First-principles data

ωB97X-D3(BJ) run on WHCl5 + BH3 → WH2Cl4 + BH2Cl (gas-phase ligand exchange) finished: W-H distance (new bond in the first product) = 1.66 Å, W-H Mayer bond order (new bond in the first product) = 0.90, Hirshfeld charge on the W in the first product = 0.48 e
ωB97X-D3(BJ) run on the gas-phase protolysis WH2Cl3 + H2 → WH3Cl2 + HCl finished: W-H distance (new bond in the first product) = 1.68 Å, W-H Mayer bond order (new bond in the first product) = 0.91, Hirshfeld charge on the W in the first product = 0.41 e, H-Cl distance (new bond in the second product) = 1.28 Å, H-Cl Mayer bond order (new bond in the second product) = 0.99